First-principles data

vdW-DF2 gives SiPh(OMe)3 adsorbed on bare RuO2(110) (molecular adsorbate, areal density 0.85 nm⁻²) (remark: the same calculation in r2SCAN+rVV10 missed its lab check; at best metastable, as a reacted form is lower in r2SCAN+rVV10) an adsorption energy E_ads (negative = exothermic) of -2.13 eV. r²SCAN+rVV10//rev-vdW-DF2 predicts that C2H2 on CH3C/Rh(111) at a precoverage of 4.0 CH3C/nm² (supercell area of 1.01 nm²) (remark: the same calculation in rev-vdW-DF2 missed its lab check on clean surfaces; the slab's lower magnetic state isn't used) has an E_ads (negative if bound) of -2.99 eV and a ΔE_ads relative to the clean surface (positive = weaker adsorption) of 0.16 eV. optB88-vdW//rev-vdW-DF2 gives CH2CCHCCH/Mo(321) (remark: the same calculation in rev-vdW-DF2 missed its lab check) an E_ads (negative if bound) of -5.68 eV and a formation energy with CH4(g) and H2(g) as reference states of 3.55 eV. rev-vdW-DF2//r²SCAN+rVV10 predicts that SiH2(NEt2)2 adsorbed on bare MgO(100) (molecular adsorbate, areal density 0.57 nm⁻²) (remark: not checked against measurements) has an adsorption energy E_ads (negative = exothermic) of -1.45 eV. r²SCAN+rVV10 gives WCl5 adsorbed on α-cristobalite SiO2(101) with 4.9 × 10¹⁴ single silanols per cm² (molecular adsorbate, areal density 0.61 nm⁻²) (remark: this method missed its lab check) an adsorption energy E_ads (negative = exothermic) of -1.09 eV. vdW-DF2 gives SnF4 on clean Cu(111) (molecular adsorbate, areal density 1.14 nm⁻²) (remark: the same calculation in r2SCAN+rVV10 missed its lab check; partly dissociated, with a bond stretched by over 18%) an adsorption energy E_ads (negative = exothermic) of -2.70 eV. rev-vdW-DF2 predicts that Hf(NMe2)4 adsorbed on Ru(0001), with a quarter layer of O in hcp hollows (2×2) (molecular adsorbate, areal density 0.99 nm⁻²) (remark: not checked against measurements) has an adsorption energy E_ads (negative = exothermic) of -2.67 eV. rev-vdW-DF2 predicts that c-CH2CH2CH2CH2CH2 on RhAl(110) with mixed Al/Rh termination (remark: this method missed its lab check) has an E_ads (negative if bound) of -0.59 eV and a formation energy with CH4(g) and H2(g) as reference states of 2.87 eV.